- Fe2Pd7(001) (Fmmm), 11.6 Å film: r²SCAN net magnetic moment 1.03 μB per atom
- Cs2PuO2Cl4 (C2/m), (001) surface, 11.8 Å film: HSE06 net magnetic moment 0.22 μB per atom